DFT results

A Ga atom (bonded to 4 O; 3.53 Å from the defect) at an O vacancy (charge +2; the missing O was bonded to 2 In, 1 Ga and 1 Zn; nearest metals In at 2.3 Å, Zn at 2.5 Å, In at 3.0 Å, Ga at 3.3 Å and Ga at 3.4 Å) in amorphous InGaZnO4 generated with a cooling rate of 270 K/ps was studied in HSE06 on r2SCAN geometries (remark: such values missed their lab check; a learned potential made the glass; includes a lasting rearrangement of the glass), where its ⁷¹Ga C_Q equals 14.5 MHz.